DFT results

According to r2SCAN, YSc2Fe (space group P21/m) has a maximum sphere-projected spin moment of 2.47 μB and an altermagnetic stabilisation energy, min E_other − min E_AM of -82 meV per magnetic atom.